crystal, symmetry, functional, remark, result
LuNi4Au intermetallic, #216, r²SCAN, -, magnon bandwidth 497 meV
AgI2Cl4, #44, r²SCAN, -, magnon bandwidth 784 meV; spin stiffness D 335 meV Å²; exchange stiffness parameter 0.12 pJ/m
Sr3BO5, I4/mcm, r²SCAN, -, magnon bandwidth 948 meV; spin stiffness D 751 meV Å²; exchange stiffness parameter 2.5 pJ/m
Ti2Co2Sn intermetallic, #65, r²SCAN, -, magnon bandwidth 401 meV; maximum magnon velocity 73 km/s; magnon velocity (minimum) 35 km/s
Y12Co6Ga, Im-3, r²SCAN, -, magnon bandwidth 367 meV
Cs3CrCl7, P21/c, r²SCAN, -, magnon bandwidth 9.8 meV
Ti5WMn6 intermetallic, #65, r²SCAN, -, magnon bandwidth 407 meV
La3MnAlS7, P63, r²SCAN, -, magnon bandwidth 38 meV; maximum magnon velocity 18 km/s
V3AsN, #63, r²SCAN, "The state that began with all its spins parallel has lost its moments, and lies 15 meV per spin above this order in r2SCAN, which is far less than parallel spins do in the model. So its spins don't follow the model, and none of these values can be relied on", magnon bandwidth 592 meV; maximum magnon velocity 150 km/s
Ti3CrCo2 intermetallic, #65, r²SCAN, -, magnon bandwidth 632 meV; spin stiffness D 1360 meV Å²; exchange stiffness parameter 15 pJ/m
Sr2NdCu2NbO8, #140, r²SCAN, -, magnon bandwidth 433 meV; maximum magnon velocity 140 km/s
Na3Ca(BO3)2, P-3m1, r²SCAN, -, magnon bandwidth 703 meV; spin stiffness D 117 meV Å²; exchange stiffness parameter 0.30 pJ/m
bismuth manganese oxide (BiMn3O8), #212, r²SCAN, -, magnon bandwidth 123 meV
TiVCoAl intermetallic, #216, r²SCAN, -, magnon bandwidth 319 meV
Cu3Mn4ThO12, Im-3, r²SCAN, -, magnon bandwidth 132 meV; spin stiffness D 448 meV Å²; exchange stiffness parameter 9.9 pJ/m
Ta6FeGa2 intermetallic, #189, r²SCAN, -, magnon bandwidth 382 meV
rubidium chromium chloride (Rb2CrCl4), #139, r²SCAN, -, magnon bandwidth 143 meV; spin stiffness D 97 meV Å²; exchange stiffness parameter 0.78 pJ/m
Sc3FePd2 intermetallic, #123, r²SCAN, -, magnon bandwidth 708 meV; spin stiffness D 1820 meV Å²; exchange stiffness parameter 8.5 pJ/m
copper ruthenium tantalum oxide (CuRuTaO6), #7, r²SCAN, -, magnon bandwidth 129 meV; magnon velocity (minimum) 16 km/s
Sc12Co6Rh intermetallic, #204, r²SCAN, -, magnon bandwidth 297 meV
barium strontium iron oxide (BaSrFe4O8), #36, r²SCAN, -, magnon bandwidth 169 meV; maximum magnon velocity 48 km/s; magnon velocity (minimum) 35 km/s
calcium manganese oxide (CaMnO2), #123, r²SCAN, -, magnon bandwidth 20 meV; maximum magnon velocity 8.1 km/s; magnon velocity (minimum) 6.2 km/s